Formula  Space group  Functional  Formation energy [eV per atom]  observed
Hf₃V₄O₁₆  P1̄  r2SCAN+U  -2.91  -
Hf₄Ta₂C₅  R3̄m  r2SCAN+D4  -0.99  -
Han purple (BaCuSi₂O₆)  I4/mmm  r2SCAN+U  -2.78  -
BaN4  P42/mnm  r2SCAN  -0.34  -
cesium tetrabromozincate  Pnma  r2SCAN+rVV10  -1.68  -
Y₂Bi₂Te₃  R3̄m  r2SCAN+D4  -1.14  -
vacancy-ordered double perovskite cesium hexachlorostannate  -  r2SCAN  -1.80  -
InAlF₄  Imma  r2SCAN  -3.19  -
Mn₅SiB₂  I4/mcm  r2SCAN  -0.35  -
NaSc₂HfO₂N₂  R3̄m  r2SCAN+rVV10  -2.66  -
LuTaN₂  P6₃/mmc  r2SCAN  -1.73  -
ruthenium monosilicide  Pnma  r2SCAN  -0.58  RuSi (phase not stated): formation enthalpy -84.098 kJ/mol, or -0.43581 eV/atom